DFT results

[r2SCAN+rVV10] ZnGeTeO6 (#102): density = 6.46 g/cm³, energy above competing phases = 8 meV/atom, cohesive energy = 4.33 eV/atom